Calculated properties

formula  case  theory  remark  deformation energy of the surface [eV]  deformation energy of the adsorbate [eV]  interaction energy of the deformed adsorbate and surface [eV]  nonlocal dispersion term of the adsorption energy [eV]  zero-point energy change on adsorption [eV]  highest harmonic wavenumber of the adsorbate [cm-1]
TaCl₅ on an otherwise clean Ti(0001) surface  non-dissociative adsorption, θ = 0.84 nm⁻²  r2SCAN+rVV10  the slab's magnetism is unchecked; the slab's magnetism is probably much exaggerated; at best metastable, as a reacted form is lower in r2SCAN+rVV10  0.52  3.42  -9.86  -0.76  0.00  326